DFT results

At the PET-OMAD-S+D3(BJ) (machine-learned potential) level, KSbTe2 in R-3m, No. 166 shows a lowest optical phonon at the zone centre (negative if imaginary) of 77.50 cm⁻¹.
According to DFT (PBEsol), LuSc3Zn2In2 in I4mm has a longitudinal speed of sound in a polycrystal of 4.396 km/s, a transverse speed of sound in a polycrystal of 2.458 km/s and an elastic Debye temperature of 298.7 K.
According to hybrid DFT (HSE06), ZrNiCuSi2 in I-4m2 (-1.2% uniaxial strain along [100]) has a calculated band gap of 0.00 eV.
At the SevenNet-0+D3(BJ) (machine-learned potential) level, ZrSb2O6F2 in P-3m1, No. 164 shows an elastic constant C44 of 23.86 GPa and a Poisson's ratio (Hill average) of 0.279.
According to PET-OMAD-S (machine-learned potential), Hf3Se2 in I4/mmm (remark: doubtful: it includes the strain energy of another functional's geometry) has a formation energy of -0.97 eV per atom.
At the DFT (PBEsol) level, Rb2LiIrBr6 in P-3m1, No. 164 (+2.4% biaxial strain in the (11-20) plane, other dimensions held) (remark: without LO-TO splitting) shows a highest zone-center phonon of 257 cm⁻¹.
According to optB86b-vdW, Ba2Ag5BiSe6 in C2/m (remark: doubtful: it includes the strain energy of another functional's geometry) has a formation energy of -0.73 eV per atom.
At the DFT (PBEsol) level, GaAlNP in P3m1, No. 156 shows a volume of 15.4 Å³ per atom.
According to DFT (r2SCAN), KLi2Ag2NBr2 in R-3m (remark: doubtful: the cell and its end members may not have kept one structure) has an energy of mixing from KLi4NBr2 and KAg4NBr2 in the R-3m structure of 43.03 meV/atom.
According to DFT (PBEsol), MgHgTe2 in P3m1, No. 156 has a formation energy of -0.47 eV per atom.
According to HISS+SOC, KCdSbCl6 in P312, No. 149 (-2% biaxial strain in the (0001) plane) has a calculated smallest direct gap of 4.400 eV, an energy relative to the unstrained cell of 2.794 meV/atom and a mean in-plane stress, positive in tension of -0.705 GPa.
According to PET-OMat-S (machine-learned potential), Pd5IrAg2 in P2/m, No. 10 (remark: without LO-TO splitting) has a highest zone-center phonon of 213 cm⁻¹.